Q: What does DFT-r2SCAN give for an O atom (bonded to 2 Zr at 2.02 to 2.20 Å and 1 W at 2.09 Å; 2.4 Å from the defect's centre; 1.8 Å into the orthorhombic Hf0.5Zr0.5O2 from the electrode's outer plane that the polarization points towards) at F on O's site (2.4 Å into the orthorhombic Hf0.5Zr0.5O2 from the electrode's outer plane that the polarization points towards) in a stack of orthorhombic Hf0.5Zr0.5O2 MIM structure (W(001) electrodes, O excess of 6.0 atoms/nm²) (remark: one small model of the interface; the stack has a lower, rebuilt form)?
A: The Bader atomic charge Q_B(O) in the electronic ground state is -1.29 e and the number of extra electrons on the core-ionised atom in bands within approximately 1 eV of the Fermi level is -0.03.

Task: estimate the DFT-HSE06 result for an N dangling bond back-bonded to two Si with F added, near the interface of Si3N4 with the polar faces of GaN (2.7 Å deep in a-Si3N4 on Ga-face GaN (0001), interface 1) (remark: one site in one model; the site was built around H, so may be tight; a lower structure may be missing; the passivant doesn't stay bonded at the defect; the defect moves or rebonds away from this site; not checked against measurements).
Answer: fluorine binding energy (positive when bound, relative to the free atom) for a charge-conserving reaction at q = -1 2.10 eV, binding energy relative to an isolated F atom with the Fermi level at midgap of GaN (positive = bound) 2.10 eV and binding energy relative to an isolated F atom with the Fermi level at the conduction band minimum of GaN (positive = bound) 3.40 eV

Q: What does DFT-r2SCAN give for polar orthorhombic (Pca21) HfO2 with Lu on 6.25% of the cation sites and compensating vacancies on 1.56% of the O sites ((001) film at -2% biaxial strain, one quasi-random Hf30Lu2O63 cell, single domain, axis 1 the long one and 3 along the polarization as counted from fluorite) (remark: not checked against measurements)?
A: The elastic constant C11 is 446 GPa, the elastic constant C22 is 413 GPa, the elastic constant C33 is 433 GPa, the elastic constant C23 is 152 GPa, the elastic constant C13 is 140 GPa and the elastic constant C12 is 196 GPa.

Q: What does DFT-r2SCAN give for Ta on W's site next to a vacancy of W in 2H-WS2 in P63/mmc (2H polytype, at the measured lattice, charge -1)?
A: The mean Bader charge per atom for 2 S atoms lying 1.9 Å from the defect center is -0.69 e, the q_Bader(W) for one atom 2.7 Å from the defect center is 1.43 e, the S Bader charge averaged over 2 atoms of the type with the lower signed value among 2 types 2.9 Å from the defect center is -0.74 e, the average Bader charge of 2 S atoms 2.9 Å from the defect center (higher-valued of 2 types at that distance) is -0.61 e, the q_Bader(S) for one atom 3.6 Å from the defect center is -0.60 e and the S Bader charge averaged over 2 atoms of the type with the lower signed value among 2 types 3.7 Å from the defect center is -0.74 e.

Q: What does rev-vdW-DF2 give for the reaction Ir(hfac)(CO)2* → Ir(CF3C(O)CC(CF3)O)(CO)2* + H* on Ir(211) precovered with 7.7 O per nm² (1.82 nm² cell, hfac: hexafluoroacetylacetonate) (remark: the barrier may be far too high, as the path may not begin at the reactant's lowest pose)?
A: The C-H bond length in the transition state (breaking bond) is 1.70 Å, the imaginary frequency of the transition state (magnitude, rigid slab) is 811 cm-1, the q_Bader(ads) at the TS is -0.31 e and the ZPE correction to E_a,fwd is -0.21 eV.

Task: estimate the ωB97X-D3(BJ) result for Sc(CH3O)2Cl + CH3OH → Sc(CH3O)3 + HCl (gas-phase protonolysis).
Answer: 298 K reaction entropy at 1 bar -10.6 J/(mol K) and vibrational zero-point term in Δ_rH -12.8 kJ/mol

Task: estimate the transition-state theory on RPBE result for Mn/Ni(100), single adatom at a close-packed step (remark: the same calculation in r2SCAN+rVV10 missed its lab check on barriers).
Answer: per-path rate constant for interlayer hopping down the step at 25 °C 0.094 s⁻¹, per-path rate constant for interlayer hopping down the step at 100 °C 51 s⁻¹, per-path rate constant for interlayer hopping down the step at 250 °C 66000 s⁻¹ and per-path rate constant for interlayer hopping down the step at 400 °C 3.5e+06 s⁻¹

Q: What does r²SCAN-D4/SMD//B3LYP-D4 with 12 explicit outer waters give for the aqueous equilibrium [Sc(C2H7O7P2)(H2O)6]²⁺ ⇌ [Sc(C2H6O7P2)(H2O)5]⁺ + H2O + H⁺ (ligand, in any protonation state: 1-hydroxyethane-1,1-diphosphonate) (remark: the same calculation in ωB97M-V/SMD missed its lab check; the method's mean absolute error on like measurements is 2.6 log units)?
A: The acid ionization constant (pK_a) at 25 °C is -1.4.

Task: estimate the RPBE//rev-vdW-DF2 result for the reaction Al(C2H5)F2* → Al(C2H5)F* + F* on Al-terminated NiAl(100) (remark: this method puts whole depositions too far uphill).
Answer: reaction energy relative to isolated adsorbed species, without coadsorbate interactions -0.04 eV

Task: estimate the rev-vdW-DF2 on r²SCAN+rVV10 geometries result for one N2 molecule in amorphous GeS2 network (diffusion bottleneck in a single cell, its center 2.45 Å from the closest atom of the guest-free glass, closest contact d(N–S) = 3.10 Å) (remark: not checked against measurements; a learned potential made the glass; the top is approximate, as no saddle converged).
Answer: gas permeation barrier, taken as the maximum insertion energy along the easiest path through the glass with respect to the free gas 0.53 eV and migration barrier from the lowest-energy site to the highest saddle point on the most favorable path through the glass 0.60 eV

Q: What does r²SCAN+rVV10 give for a wurtzite Zn0.67Mg0.33O(0001) capacitor with short-circuited Pd(111) electrodes (single-domain ordered-alloy slab with 8 cation planes, minority cations forming zigzag chains, fcc palladium strained to fit the slab, atomically abrupt interfaces) (remark: not checked against measurements)?
A: The polarisation along the film normal at mid-thickness as a proportion of its bulk value is 100 %.

Task: estimate the DFT-r2SCAN result for the recoil ejection of Hf from the surface of originally bare monoclinic HfO2(-111) to which HF has been added at 0.8 per nm² (surface-normal outward recoil, Hf with 6 Hf-O / 1 Hf-F bonds to the surface, 1.71 Å below the topmost atom, lateral cell 1.31 nm², 0 K).
Answer: mean length of its Hf-O bonds to the surface before the kick 2.17 Å, Hf–F bond length to the surface before the recoil 2.15 Å, q(Hf) of the kicked atom (Bader partitioning, before recoil) 2.69 e, mean Bader charge on the bonded F neighbors before the kick -0.76 e and mean Bader charge on the bonded O neighbors before the kick -1.30 e

Task: estimate the rev-vdW-DF2 result for bilayer MoSSe at the midpoint between AbA/BcB and AbA/CaC stacking (bottom layer Se-Mo-S, top layer S-Mo-Se, read upward) (out-of-plane pressure of 2 GPa, stacking labeled bottom to top, anions in uppercase) (remark: not checked against measurements; sensitive to the choice of valence shells).
Answer: energy (enthalpy) difference with respect to the AbA BcB configuration 30.10 meV per unit cell and interlayer distance between facing atomic planes 2.891 Å

Q: What does DFT-r2SCAN give for Mo substituting for Cu at the Σ5 (310)[001] symmetric tilt grain boundary in fcc Cu (one Mo atom per 0.20 nm² of boundary, pulled along its normal at 0 K with the lateral lattice held, 40-site bicrystal 3.6 Å across at its narrowest with boundaries 12 Å apart, strain counted from the clean bicrystal's length, tension positive)?
A: The tensile stress at 18% strain is 20.2 GPa and the tensile stress at 21% strain is 21.3 GPa.

Task: estimate the harmonic transition-state theory on RPBE//rev-vdW-DF2 result for SiH3CH3* → CH3* + SiH3* on silicon-terminated tetragonal MoSi2(112) with 16.9 preadsorbed F/nm² (in-plane cell area 1.24 nm²) (remark: the layer has a lower arrangement that the search missed; the surface itself rearranges; the layer rearranges into a higher form than its reference, and a lower one may exist; may include a further rebuilding of the surface).
Answer: log10 γ (reaction probability per gas-phase collision with the surface, no blocking by the layer, 300 °C) -44.6

Task: estimate the HSE06 at r²SCAN's lattice result for the vacancy–sulfur complex (V_O–S_O) in wurtzite ZnO (charge 0, Cs symmetry, local vibrational mode: the 2nd highest of 3, in a phonon gap) (remark: its lab check passed, but had no case like this).
Answer: harmonic wavenumber 354 cm-1

Task: estimate the r²SCAN+rVV10 result for a single W adatom on Au(111) under 1.5% of biaxial tension (remark: not checked against measurements; the adatom is metastable, as it's lower once it enters or rearranges the surface; a lower route may have been missed).
Answer: exchange diffusion barrier with a surface atom 0.229 eV

Task: estimate the rev-vdW-DF2 on r²SCAN+rVV10 geometries result for the reaction Al-N + H2 → Al-H + H-N of one molecule with one Al-N bond in amorphous Al3O3N network (lowest of all such bonds tested) (remark: barely checked against measurements; a learned potential made the glass; probably about 0.2 eV too low, to judge by coupled cluster on molecules; the search is unsure in glasses with a metal).
Answer: TS energy (relative to the isolated molecule and bare glass) 1.31 eV

Task: estimate the HSE06 (partly with r²SCAN force constants) + T-matrix and Boltzmann transport result for H on O's site in alpha-Al2O3 in R-3c (charge -2, 1 unpaired electron, H relaxed off the site, like an interstitial beside a vacancy, no free-carrier scattering, 1e20 defects/cm³, averaged over directions) (remark: the same calculation in r2SCAN missed its lab check on dopants that give free carriers; the defect's scattering is probably a little low; leaves out scattering by the defect's spin or reorientation).
Answer: κ_L at 200 K 37.1 W/mK, κ_L at 400 K 18.9 W/mK and κ_L at 600 K 13.4 W/mK

Q: What does PBEsol ΔSCF on r²SCAN+rVV10 geometries give for an N atom (in C8H24N4Ta; bonded to 2 C and Ta, and to Mo of the surface; N-C 1.46 to 1.47 Å, N-Ta 2.15 Å, N-surface Mo 2.27 Å) of reacted Ta(NMe2)5 (split into C8H24N4Ta (on Mo) and C2H6N (on Mo)) on adsorbate-free Mo(110) (adsorption density 0.89 nm⁻²) (remark: not checked against measurements; other products may be lower)?
A: The core-level N 1s binding-energy shift (relative to N bonded to 2 C and Ta in gaseous Ta(NMe2)5, a mean over 5 such atoms, after adding the adsorbate-free surface's work function) is 0.80 eV.

Task: estimate the LC-ωPBE-D3(BJ)/SMD//B3LYP-D4 with no outer waters and a literature proton hydration energy result for the aqueous half-reaction [Ni(H2O2)(O2)(H2O)4]⁺ + e⁻ ⇌ [Ni(HO2)2(H2O)4] (ligand, in any protonation state: peroxide) (remark: the same calculation in ωB97M-V/SMD missed its lab check; the method's mean absolute error on like measurements is 0.44 V; a ligand is largely a radical, so the oxidation state is only formal).
Answer: E° vs SHE 0.06 V

Task: estimate the rev-vdW-DF2 result for Cu(acac)2 adsorbed on Al-terminated θ-CuAl2(001) precovered with 2.7 C2H5 per nm² (1.83 nm² cell, acac: acetylacetonate) (remark: the surface itself rearranges; it may split as it lands).
Answer: longest Cu-O bond length in the adsorbate 2.23 Å

Q: What does rev-vdW-DF2 give for CH3CH(CH3)OH* → CH3CH(CH3)O* + H* on Rh(111) with 2.5 Me-amd per nm² (1.57 nm² cell, Me-amd: N,N'-dimethylacetamidinate) (remark: this method missed its lab check on clean surfaces' barriers; it binds differently on the clean surface; the clean surface's cell may differ in width)?
A: The transition-state energy relative to that on the clean surface, both referenced to the gas phase is -0.09 eV.

Q: What does r²SCAN+rVV10 give for the reaction Si-Si + HBr → Si-Br + H-Si of one molecule with one Si-Si bond in a-Si:H with C_H = 10 at.% (simulation cell: H12Si108) (for cleavage of one 2.33 Å bond selected for a low saddle-point energy, between the attacked Si (bonded to 4 Si) and the leaving Si (bonded to 4 Si, at 89°, 111° and 134° to the bond)) (remark: not checked against measurements; a learned potential made the glass; some cells of the glass have a lower form)?
A: The reactant complex energy with respect to the isolated molecule and the empty glass is -0.43 eV.

Q: What does DFT-HSE06 give for a lithium atom occupying a boron lattice site (Li_B) in hexagonal BN (Δμ_i = 0 for all elements, relative to the elemental phases) (remark: not checked against measurements)?
A: The defect formation energy at the valence band maximum (q = +1) is 6.65 eV.

Task: estimate the DD-r²SCAN + one-dimensional multiphonon theory with HSE06 coupling result for an arsenic-on-gallium antisite defect (As_Ga) in CuAu-type In0.5Ga0.5As (M_tot = 1 μ_B at q = +1, M_tot = 0 μ_B at q = 0) (remark: other routes probably dominate; such values missed their lab check badly, and real capture can be far faster).
Answer: hole trapping cross-section at 300 K, direct multiphonon mechanism, trap charge 0 before capture 1.8e-21 cm²

Q: What does B3LYP-D4/C-PCM give for In–N bond cleavage in InF2(H2O)-NHIn(OH)2(H2O) (a cluster model of InN) by HF together with H3O⁺ in aqueous solution (3 additional explicit water molecules, 1 M preassociated etchant, incoming ligand binds to the metal first) (remark: this method missed its lab check; the metal has fewer neighbors than in many solids, so may react far more easily than its film; the metal may hold too few waters; ωB97M-V's barriers on metals are below measured ones; forms with a further bridge, which can be much lower, were left out)?
A: The G(top) − G(bottom) at 25 °C for the two points that set the ωB97M-V barrier is 81.1 kJ/mol.

Q: What does DFT-PBEsol give for polar Pca2₁ Hf0.5Zr0.5O2 with cation-site fractions of 3.12% Sr and 3.12% W (σ = 0, Hf15Zr15SrWO64 SQS (one configuration), homogeneous P reversal through P4_2/nmc) (remark: the same calculation in r2SCAN+rVV10 missed its lab check; probably an upper bound; real films switch at far lower fields)?
A: The intrinsic coercive field from max. dE/dP along the path, forward switching is 10.6 MV/cm and the homogeneous-switching coercive field from the path's steepest slope, backward is 10.2 MV/cm.

Q: What does DFT-HSE06 give for interstitial O near the interface of SiO2 on Si(110) (1.2 Å into the Si from interface 2, bonded to 2 Si at charge 0, bonded to 2 Si at charge -2, Fermi level at the VBM of Si, against O2 molecules) (remark: one site in one model; its rebonding leaves an atom further out short of a bond; not checked against measurements)?
A: The E^f (q = -2) is 1.38 eV.

Task: estimate the RPBE ΔSCF on r²SCAN+rVV10 geometries result for a C atom (in C12H35HfN4; bonded to 3 H and N; one of 4 alike) of reacted Hf(NEtMe)4 (turned into C12H35HfN4 (with H3 from the slab, on O)) on O/TiN(111) (1 ML in bulk-continuation N sites, 1/3 of the O present as OH) (adsorption density 0.62 nm⁻²) (remark: its lab check passed, but had no case like this; an idealized termination; other products may be lower; the hole is probably overscreened in this small cell).
Answer: C 1s binding energy (referenced to the Fermi level, calibrated to one measured line) 286.94 eV

Task: estimate the RPBE result for diffusion of the pair of substitutional W and a vacancy on Si sites in bulk fluorite NiSi2 (remark: not checked against measurements).
Answer: migration activation energy 2.43 eV

Task: estimate the DFT-r2SCAN result for an O atom (bonded to 2 Ga and 1 Zn; 2.96 Å from the defect) at an O vacancy (charge 0; the missing O was bonded to 2 Ga and 1 Zn; nearest metals Ga at 1.5 Å, Ga at 1.6 Å, Zn at 2.2 Å, Zn at 3.6 Å and Zn at 3.6 Å) in amorphous indium gallium zinc oxide with an atomic ratio of In:Ga:Zn = 1:4:1 (remark: not checked against measurements; a learned potential made the glass; with the core hole its sign may differ).
Answer: O 1s binding energy shift in the initial-state approximation, relative to the O mean in the pristine film -0.04 eV and change in the atom's initial-state O 1s binding energy on introducing the defect -0.12 eV